First-principles data

[RPBE//r²SCAN+rVV10] ZrF4(s) in C2/c, etch reaction ZrF4(s) + 2 THF(g) → ZrF4(THF)2(g) (remark: only r2SCAN+rVV10 has a lab check's verdict): overall reaction energy per atom removed = -0.38 eV
[ωB97M-V//r²SCAN+rVV10] α-AlF3 (01-12) surface with one additional AlF3 unit on it, reaction Al* + 3 F* + 3 SiI4(g) → AlI3(g) + 3 SiFI3(g) at the added Al atom (originally bonded to 5 F), 1.92 nm² cell (remark: r2SCAN+rVV10 missed its lab check on which materials etch): overall reaction energy per atom removed = 2.56 eV
[r²SCAN+rVV10] HfF4(s) in C2/c, etch reaction HfF4(s) + 2 HI(g) → HfF2I2(g) + 2 HF(g): overall reaction energy per atom removed = 3.37 eV
[RPBE//r²SCAN+rVV10] am-Al2O3 with 7.2 F per nm² of surface, reaction Al* + 3 F* + 2 H2(g) → Al vacancy + AlH2F(g) + 2 HF(g) at a top Al atom (originally bonded to 2 O and 2 F), 1.11 nm² cell (remark: r2SCAN+rVV10 missed its lab check on which materials etch; one patch of a glass that a learned potential made; the surface is metastable, as it has a lower form): overall reaction energy per atom removed = 4.84 eV
[RPBE//r²SCAN+rVV10] am-HfO2 with 6.7 F per nm² of surface, reaction Hf* + 4 F* + 3 HBr(g) → Hf vacancy + HfFBr3(g) + 3 HF(g) at a top Hf atom (originally bonded to 5 F and 1 O), 1.19 nm² cell (remark: r2SCAN+rVV10 missed its lab check on which materials etch; one patch of a glass that a learned potential made; the surface is metastable, as it has a lower form): overall reaction energy per atom removed = 2.20 eV
[r²SCAN+rVV10] 5-coordinated surface site of GaF3 (01-12), reaction Ga* + 3 F* + 3 CH3OH(g) → Ga vacancy + Ga(OCH3)3(g) + 3 HF(g) at a top Ga atom (originally bonded to 5 F), 2.01 nm² cell (remark: this method missed its lab check on which materials etch): overall reaction energy per atom removed = 5.57 eV
[ωB97M-V//r²SCAN+rVV10] fluorinated wz-ZnO(10-10), 11.9 F nm⁻², reaction Zn* + 2 F* + CH3COOH(g) → Zn vacancy + ZnF(CH3COO)(g) + HF(g) at a top Zn atom (originally bonded to 4 F and 1 O), 1.34 nm² cell (remark: r2SCAN+rVV10 missed its lab check on which materials etch; the surface is metastable, as it has a lower form): overall reaction energy per atom removed = 2.46 eV
[HSE06-D3(BJ)//r²SCAN+rVV10] In2O3(s) in Ia-3, etch reaction 1/2 In2O3(s) + 3 Hdmae(g) → In(dmae)3(g) + 1.5 H2O(g) (dmae = 2-dimethylaminoethoxide) (remark: only r2SCAN+rVV10 has a lab check's verdict): overall reaction energy per atom removed = 1.02 eV